Calculated properties

Q: What does r²SCAN+rVV10 give for a TlInGaI₃(110) slab [P2₁/m]?
A: The specific surface energy is 0.3 J/m^2.

Task: estimate the r2SCAN result for In2MoO6 [P321].
Answer: shear modulus 59 GPa and Young's modulus E 159 GPa

Q: What does r²SCAN+rVV10 give for BiSnSe₂ [R3̄m]?
A: The a-axis plasma frequency is 6.77 eV, the plasma energy along the b direction is 6.77 eV, the unscreened plasma frequency along c is 4.51 eV and the max. eigenvalue of the ωp tensor is 6.77 eV.

Q: What does PBEsol give for ScZrN₂ [R3̄m]?
A: The lowest principal resistivity ρ_min at room temperature (phonon scattering only) is 11.26 μΩ·cm, the ratio of the resistivity along the least conductive direction to that along the most conductive is 1.05, the resistivity due to phonon scattering at 77 K, calculated with Ziman's formula is 0.56 μΩ·cm, the phonon-limited TCR at room temperature is 0.486 % per K, the τ_Drude(300 K) is 9.8 fs and the Drude plasma frequency ωp from PBEsol is 6.59 eV.

Task: estimate the PBEsol result for rock-salt scandium bismuthide [Fm3̄m].
Answer: electrical resistivity due to phonon scattering at room temperature along the least resistive direction, with spin-orbit interaction 22.40 μΩ·cm, maximum-to-minimum directional resistivity ratio including the spin-orbit interaction 1.00, phonon contribution to the resistivity at 77 K (Ziman formula, spin-orbit effects included) 3.63 μΩ·cm, phonon-limited temperature coefficient of resistivity α (300 K, SOC included) 0.361 % per K, electron transport lifetime τtr at room temperature (Drude model, SOC included) 27.8 fs and PBEsol plasma energy including spin-orbit coupling 2.80 eV

Q: What does r2SCAN give for CaBe3TeO7 [P63mc]?
A: The bulk modulus B0 is 150 GPa.

Q: What does an index that was given by hand give for SrMgPF [P4/nmm] (gap: HSE06, wavelength: 248, period: 100, width: 30, height: 150) (remark: a lower bound, with an index that was given by hand)?
A: The polarization extinction ratio (PER) of the wire grid at 248 nm is 66.1 dB.

Task: estimate the r2SCAN result for MoSi2 [P6222].
Answer: shear modulus 183 GPa and Young's modulus E 430 GPa
Experimentally, MoSi2 (I4/mmm) has a Young's modulus of 407 GPa (ceramic, sintered). Experimentally, MoSi2 (tetragonal, I4/mmm) has a shear modulus of 164.8 GPa (sample density 5.991 g/cm3, about 96% dense).

Task: estimate the r²SCAN+rVV10 result for an ordered Cd₀.₂₅Zn₀.₇₅Se(101) slab [P2₁].
Answer: specific surface energy 0.5 J/m^2

Task: estimate the PBEsol result for Ca2InGa [Fm-3m].
Answer: shear modulus 23 GPa and Young's modulus E 58 GPa

Task: estimate the r²SCAN+U result for NiAu2O4 [I4/mmm].
Answer: total magnetic moment per atom 0.0 μB/atom

Q: What does HSE06 give for Rb₂BaPb₂UO₉ [P3̄c1]?
A: The mean atomic volume is 16 A^3/atom.